Calculated properties

When the Si_Al-C_O associate in alpha-alumina (charge -3, atom: Al with 5 O at 1.77 to 2.22 Å and 1 C at 1.89 Å, 1.9 Å from the defect) is calculated with HSE06 ΔSCF on r²SCAN geometries (remark: such values missed their lab check, which had only other elements), the Al 2p core-level shift (CLS) referenced to the ideal bulk crystal is -2.53 eV.
When an O atom (neighbours Ga at 1.83 Å (which has 4 O), Ga at 1.88 Å (4 O), Zn at 1.97 Å (5 O)) in amorphous Ga-Zn oxide (Ga:Zn = 1:1) (defect-free, quenched sample 7) is calculated with HSE06 ΔSCF on r²SCAN geometries (remark: not checked against measurements; a learned potential made the glass), the O 1s binding energy relative to the average for oxygen in the defect-free film is 0.32 eV.
We ran r²SCAN+rVV10 on a bilayer of BiTeCl (Te-Bi-Cl from the bottom) in AbC AcB stacking (bottom-up stacking notation, uppercase anions) (remark: not checked against measurements) and found that its valence band edge vs. the vacuum level above the top surface (at 0.28 of the way along Γ→K) is -7.105 eV, its VBM weight on layer 1 from the bottom is 3 %, its VBM weight on layer 2 from the bottom is 97 %, its zone-center conduction-band minimum (CBM) measured from the upper-surface vacuum level is -5.897 eV, its fraction of the CBM probability density in layer 1 from the bottom is 95 % and its fraction of the CBM probability density in layer 2 from the bottom is 5 %.
When the Ti_Hf-F_O associate in monoclinic hafnium oxide (charge -1, spin 1, on the O site with 3 Hf at a mean 2.08 Å, about C1 symmetry, nucleus: F with 2 Hf at 2.10 to 2.22 Å and 1 Ti at 2.22 Å, part of the defect, 2.22 Å from the atom with the most spin) is calculated with PBEsol on HSE06 geometries, the net unpaired spin inside the atomic Voronoi polyhedron is 0.039 electrons.
When the reaction Ru(PhEt)(chd)* → Ru(cyclo[C(CH2CH2)CHCHCHCHCH])(chd)* + H* on Ru(10-15) precovered with 11.8 H per nm² (1.69 nm² cell, PhEt: ethylbenzene, chd: 1,3-cyclohexadiene) is calculated with harmonic transition-state theory on r²SCAN+rVV10//rev-vdW-DF2 (remark: the same calculation in rev-vdW-DF2 missed its lab check on clean surfaces' barriers; an adsorbate's ring lies on the surface, and has nearly left its metal; may be too fast, as any rise to the separated fragments isn't counted), the log10 of the forward rate coefficient in s⁻¹ at 200 °C is 4.3, the log10 of the forward rate coefficient in s⁻¹ at 300 °C is 5.6 and the log10 of the forward rate coefficient in s⁻¹ at 400 °C is 6.6.
We ran DFT-r2SCAN on Ir_Ga in monoclinic gallium oxide (charge 0, on the Ga site with 6 O at 1.94 to 2.07 Å, atom: Ga with 6 O at 1.93 to 2.06 Å, 3.1 Å from the defect) and found that its Ga Bader charge q (ground state) is 1.99 e and its defect-induced change in the Bader charge on gallium is -0.01 e.
When an O atom (of a hydroxyl; neighbours Zn at 2.06 Å (which has 4 O), In at 2.08 Å (5 O), Zn at 2.14 Å (5 O); H at 1.037 Å; 1.04 Å from the defect) at interstitial H (charge +1; as a hydroxyl; nearest metals In at 2.4 Å, Zn at 2.4 Å, Zn at 2.5 Å, Zn at 2.6 Å and Zn at 2.7 Å) in a-InGaZnO (In:Ga:Zn = 2:1:3) is calculated with HSE06 ΔSCF on r²SCAN geometries (remark: a learned potential made the glass; without the cell's charged background, about 0.2 eV higher per unit of positive charge), the O 1s binding energy relative to the average for oxygen in the defect-free film is 1.06 eV.
We ran r²SCAN-D4/SMD//B3LYP-D4 on O-attack of NH2OH on the Si–N bond of Si(NH2)2(OH)–NHSiH3 (Si3N4 cluster model) in aqueous solution, cleaving that bond (1 M etchant, 3 more waters treated explicitly, associative channel) (remark: this method missed its lab check; in ωB97M-V/SMD it lies below a neighboring minimum, so is no barrier from that side) and found that its Gibbs energy ΔG of transition state 3 (hydrogen transfer step) with respect to infinitely separated reactants at 25 °C is 29.9 kJ mol⁻¹.
When a Cl atom (bonded to Si of the surface) of reacted Si2Cl6 (split into Cl5Si2 (on Ge) and Cl (on Si)) on bare Si0.5Ge0.5(100), with buckled dimers (p(2×2)) (coverage 0.82 per nm²) is calculated with PBEsol ΔSCF on r²SCAN+rVV10 geometries (remark: its lab check passed, but had no case like this; one random arrangement of the alloy; other products may be lower), the E_B(Cl 2p3/2) (adsorbate-free surface E_vac = 0, calibrated to one experimental line) is 203.84 eV.
We ran RPBE//rev-vdW-DF2 on *SiH3Cl → *SiH2Cl + *H on the Si/Ti-terminated Ti5Si3(0001) facet (remark: the program warned about an electronic state; the saddle has no imaginary mode on a rigid slab; the barrier may be too low, as DFT didn't follow the whole path; it probably has a faster way to split) and found that its reaction barrier measured from the adsorbed reactant is 0.37 eV.
When a Zn atom (with a share of the trapped electrons; neighbours O at 1.99, 2.05 and 2.10 Å; nearest metal Zn at 2.61 Å; 1.9 Å from the defect) at an O vacancy holding one H (charge -1; as H on metal; the missing O was bonded to 4 Zn; nearest metals Zn at 1.9 Å, Zn at 2.0 Å, Zn at 2.1 Å, Zn at 2.2 Å and Zn at 3.4 Å) in gallium zinc oxide (amorphous, 1 Ga per 5 Zn) is calculated with HSE06 ΔSCF on r²SCAN geometries (remark: not checked against measurements; a learned potential made the glass; it may ionize in a larger cell; metals trap two of the electrons, and in HSE06 such forms are almost never as stable as charge +1; without the cell's charged background, about 0.2 eV higher per unit of positive charge), the Zn 2p binding energy relative to the average for zinc in the defect-free film is -0.47 eV.
When gaseous [AlBr3]2 (name: aluminium tribromide dimer) is calculated with binary-encounter-Bethe (BEB) theory on G0W0 levels//ωB97X-D3(BJ) (remark: not checked against measurements), the total electron-impact ionization cross section at 12 eV is 0.866 Å², the total electron-impact ionization cross section at 15 eV is 5.62 Å², the total electron-impact ionization cross section at 20 eV is 13.5 Å², the total electron-impact ionization cross section at 30 eV is 22.9 Å², the total electron-impact ionization cross section at 50 eV is 29.0 Å² and the total electron-impact ionization cross section at 70 eV is 29.3 Å².
When the nearest metal to an H on metal at an O vacancy holding two H (charge 0) in a-InGaZnO (In:Ga:Zn = 10:1:1) is calculated with DFT-r2SCAN (remark: such values missed their lab check, which had only other elements; a learned potential made the glass; some sites include a lasting rearrangement of the glass), the mean abs(C_Q) of ¹¹⁵In over 10 sites where the atom is In is 212 MHz, the ¹¹⁵In C_Q magnitude (min. of 10 In sites) is 77 MHz, the ¹¹⁵In C_Q magnitude (max. of 10 In sites) is 395 MHz, the ¹¹⁵In C_Q magnitude std. dev. (1σ, 10 In sites) is 97 MHz, the mean absolute value of C_Q(In-115) over the 3 sites bonded to 4 O plus 1 H is 282 MHz and the mean absolute value of C_Q(In-115) over the 5 sites bonded to 5 O plus 1 H is 183 MHz.
When an unsupported (0001) slab of corundum-type α-Al2O3 (space group R-3c) containing 7 cation layers (indexed on a 4.8 × 4.8 × 13.0 Å cell, 2×2 supercell, clean, 1 In substituting for Al per 78 Å² cell in the outermost cation layer) is calculated with r²SCAN+rVV10 (remark: not checked against measurements), the mean effective coordination number (ECoN) of In is 3.0, the average bond length d_avg at the In site is 1.942 angstrom, the mean QTAIM charge of In is 1.84 e and the mean bond-vector change far from the dopant atoms is 0.00 angstrom.
We ran optB86b-vdW on r²SCAN geometries on Ta_i in titanium silicon carbide (P63/mmc, No. 194) (remark: not checked against measurements; it pushes an atom of Ti off its site) and found that its solution energy of Ta relative to bulk Ta is 2.58 eV.
When the cleavage of the Ge–O bond by aqueous F⁻ in the Ge(SiH3)3-OH cluster model of SiGe (explicit solvation by 3 further H2O, 1 mol dm⁻³ etchant, associative mechanism as an alternative to the lowest route found) is calculated with r²SCAN-D4/SMD//B3LYP-D4 (remark: this method missed its lab check; rough, as a constrained structure stands in for a saddle), the ΔG‡(25 °C, largest rise from reactants or any earlier minimum) is 74.7 kJ mol⁻¹.